Calculations on the Ti-decorated Σ3(112)/[1$\bar{1}$0] STGB in fcc-Cu (dopant on Cu site, 1.6 dopant atoms/nm²) with r2SCAN meta-GGA yield a shortest Ti-Cu distance of 2.51 Å, a Bader charge of the Ti solute of 1.43 e and an expansion normal to the boundary, relative to the clean one of 0.11 Å.